First-principles data

CuAlSb2P2 in C2 was studied in DFT-PBEsol, where its mean distance from the Sb site to its 4 nearest neighbours equals 2.638 Å.
Within DFT-r2SCAN, Mg2Sb2O7 in C2/m is found to have a mean distance from the Sb site to its 4 nearest neighbours of 1.895 Å.
GaInSbAs in #8 was studied in DFT-PBE, where its mean distance from the Sb site to its 4 nearest neighbours equals 2.742 Å.
AlIn3Sb2As2 in #5 was studied in DFT-r2SCAN, where its mean distance from the Sb site to its 4 nearest neighbours equals 2.783 Å.
Within DFT-PBEsol, SbAlP2 in #8 is found to have a mean distance from the Sb site to its 4 nearest neighbours of 2.747 Å.
Ru3OsSb8 in #12 was studied in DFT-PBEsol, where its mean distance from the Sb site to its 4 nearest neighbours equals 2.701 Å.
Within DFT-PBEsol, Ga2Al3Sb2As3 in Cm is found to have a mean distance from the Sb site to its 4 nearest neighbours of 2.630 Å.